First-principles data

| crystal | theory | remark | reaction threshold energy from thermochemistry at 0 K [eV] |
|---|---|---|---|
| reaction CFBrI$_{2}$(g) + e⁻ → CBrI$_{2}$⁺(g) + F⁻(g) + e⁻ | B2GP-PLYP-D3(BJ)//ωB97X-D3(BJ) | not checked against measurements | 8.30 |